Crystal, Symmetry, Theory, Result
BaYAu2Sb2, P-3m1, r²SCAN+rVV10, plasma frequency ωp 2.40 eV; r.m.s. Fermi speed 3.53 ×10⁵ m/s; product of electrical resistivity ρ and carrier mean free path λ 32.9 ×10⁻¹⁶ Ω m²; plasma frequency along the direction where it is lowest 0.90 eV; largest principal plasma frequency 2.87 eV; product of resistivity and electron mean free path along the most favourable axis 23.5 ×10⁻¹⁶ Ω m²
Fe4CoSi, P4/mmm, r²SCAN, plasma frequency ωp 3.48 eV; r.m.s. Fermi speed 3.22 ×10⁵ m/s; product of electrical resistivity ρ and carrier mean free path λ 15.7 ×10⁻¹⁶ Ω m²; plasma frequency along the direction where it is lowest 1.06 eV; largest principal plasma frequency 4.19 eV; product of resistivity and electron mean free path along the most favourable axis 11.0 ×10⁻¹⁶ Ω m²
MoMnCo21B6, F-43m, r²SCAN, plasma frequency ωp 1.77 eV; r.m.s. Fermi speed 1.38 ×10⁵ m/s; product of electrical resistivity ρ and carrier mean free path λ 25.6 ×10⁻¹⁶ Ω m²; spin polarisation of the current 4 %
La6Mg23S, Fm-3m, r²SCAN, plasma frequency ωp 1.99 eV; r.m.s. Fermi speed 2.25 ×10⁵ m/s; product of electrical resistivity ρ and carrier mean free path λ 34.2 ×10⁻¹⁶ Ω m²
CaMg6Zn2, P4/mmm, r²SCAN, plasma frequency ωp 6.76 eV; r.m.s. Fermi speed 9.42 ×10⁵ m/s; product of electrical resistivity ρ and carrier mean free path λ 10.5 ×10⁻¹⁶ Ω m²; plasma frequency along the direction where it is lowest 6.61 eV; largest principal plasma frequency 6.83 eV; product of resistivity and electron mean free path along the most favourable axis 10.2 ×10⁻¹⁶ Ω m²
Ca2Ag3, R-3m, r²SCAN, plasma frequency ωp 4.79 eV; r.m.s. Fermi speed 7.36 ×10⁵ m/s; product of electrical resistivity ρ and carrier mean free path λ 16.6 ×10⁻¹⁶ Ω m²; plasma frequency along the direction where it is lowest 4.70 eV; largest principal plasma frequency 4.98 eV; product of resistivity and electron mean free path along the most favourable axis 16.5 ×10⁻¹⁶ Ω m²
Y4MgAuZn2, R-3m, r²SCAN, plasma frequency ωp 3.31 eV; r.m.s. Fermi speed 3.90 ×10⁵ m/s; product of electrical resistivity ρ and carrier mean free path λ 18.7 ×10⁻¹⁶ Ω m²; plasma frequency along the direction where it is lowest 3.29 eV; largest principal plasma frequency 3.34 eV; product of resistivity and electron mean free path along the most favourable axis 18.3 ×10⁻¹⁶ Ω m²
Ti3Nb2Ir, Cmmm, r²SCAN, plasma frequency ωp 3.98 eV; r.m.s. Fermi speed 3.10 ×10⁵ m/s; product of electrical resistivity ρ and carrier mean free path λ 10.6 ×10⁻¹⁶ Ω m²; plasma frequency along the direction where it is lowest 3.72 eV; largest principal plasma frequency 4.12 eV; product of resistivity and electron mean free path along the most favourable axis 9.81 ×10⁻¹⁶ Ω m²
V3Ir2Pt, Imma, r²SCAN, plasma frequency ωp 4.17 eV; r.m.s. Fermi speed 3.54 ×10⁵ m/s; product of electrical resistivity ρ and carrier mean free path λ 11.5 ×10⁻¹⁶ Ω m²; plasma frequency along the direction where it is lowest 3.42 eV; largest principal plasma frequency 5.14 eV; product of resistivity and electron mean free path along the most favourable axis 7.40 ×10⁻¹⁶ Ω m²
La2CuN2F2, I4/mmm, r²SCAN, plasma frequency ωp 3.47 eV; r.m.s. Fermi speed 7.84 ×10⁵ m/s; product of electrical resistivity ρ and carrier mean free path λ 35.1 ×10⁻¹⁶ Ω m²; plasma frequency along the direction where it is lowest 0.02 eV; largest principal plasma frequency 4.25 eV; product of resistivity and electron mean free path along the most favourable axis 23.4 ×10⁻¹⁶ Ω m²
HoRuSi, Pnma, r²SCAN, plasma frequency ωp 2.98 eV; r.m.s. Fermi speed 2.80 ×10⁵ m/s; product of electrical resistivity ρ and carrier mean free path λ 16.9 ×10⁻¹⁶ Ω m²; plasma frequency along the direction where it is lowest 2.09 eV; largest principal plasma frequency 3.71 eV; product of resistivity and electron mean free path along the most favourable axis 12.1 ×10⁻¹⁶ Ω m²
MgAg5Ga6, C2/m, r²SCAN, plasma frequency ωp 7.85 eV; r.m.s. Fermi speed 11.5 ×10⁵ m/s; product of electrical resistivity ρ and carrier mean free path λ 9.60 ×10⁻¹⁶ Ω m²; plasma frequency along the direction where it is lowest 6.54 eV; largest principal plasma frequency 8.72 eV; product of resistivity and electron mean free path along the most favourable axis 8.01 ×10⁻¹⁶ Ω m²